Simulation summary

CsLiWO$_4$ (caesium lithium tungstate) (space group C222$_1$) / r²SCAN / formation energy -2.42 eV per atom
zinc-doped GaSe with a dopant concentration of 10^18.7 cm⁻³, annealed at 600 °C after growth at 900 °C, an anion share of 1 and a hydrogen partial pressure of 10^0 bar / HSE06 defect energies in mass action (remark: in holes, at the solubility limit) / log10 of the doping limit per cm³ 16.15
BaLiGe$_2$ (space group Pnma) / GGA-PBE / volume 25.9 Å³ per atom
Os$_4$PrB$_4$ (space group P4$_2$/n) / r²SCAN / density 13.58 g/cm³ / energy above competing phases -34 meV/atom / states at Fermi level 0.70 per eV per atom
double perovskite BYNO, (100) facet / r²SCAN / surface energy 1.09 J/m²
Zr3Pd7 (space group Pmmm), no spin / r²SCAN / volume 16.4 Å³ per atom
Ca2Y3H13 (space group C2/m) / r²SCAN / net magnetic moment 0.00 μB per atom
LuTbCl$_6$ (space group R$\bar{3}$), (01$\bar{1}$2) facet / r2SCAN+rVV10 / adsorption energy of CO by the try's functional -0.73 eV